First-principles data

We ran r2SCAN on interstitial N at the coincidence interface of Si-terminated CoSi2(111) with bcc Ta(110) (one solute atom per 1.22 nm², matched at 5:8 surface cells, rotated by 24.7°, Ta strained by 0.5% and -1.5%) (remark: not checked against measurements; an idealized interface, with no sites tried inside the Ta; the conductor would break within itself first) and found that its free-surface segregation energy from an interstitial site in bulk CoSi2 (negative if bound) (solute on the Ta fracture surface) is -4.88 eV.
When the interfacial boron interstitial in coincidence-matched CoSi₂(111)/Ti(0001) with the CoSi₂ slab terminated by Si (one solute atom per 0.86 nm², matched at 7:12 surface cells, rotated by 10.9°, Ti strained by -2.2% and -2.2%) is calculated with r2SCAN (remark: not checked against measurements; an idealized interface, with no sites tried inside the Ti; the partner has distorted; the fracture surfaces are metastable; the host has moments that may be an artifact; the interface was relaxed in a higher electronic state; the conductor would break within itself first), the free-surface segregation energy from an interstitial site in bulk CoSi2 (negative if bound) (solute on the CoSi2 fracture surface) is -1.97 eV.
We ran r2SCAN on interstitial O at the Si-terminated CoSi₂(111)/Ta-terminated WC-type TaN(0001) coincidence interface (one solute atom per 0.86 nm², matched at 7:12 surface cells, rotated by 10.9°, TaN strained by -2.2% and -2.2%) (remark: not checked against measurements; an idealized interface, with no sites tried inside the TaN; the conductor would break within itself first) and found that its free-surface segregation energy from an interstitial site in bulk CoSi2 (negative if bound) (solute on the TaN fracture surface) is -4.60 eV.